Q: What does HSE06@PBE give for a film, in (0001) orientation, of Cd2P2Sr (around 15 Å in thickness, indices relative to the ordered structure's axes, outermost Cd exchanged for Pb)?
A: The electron affinity is 2.96 eV.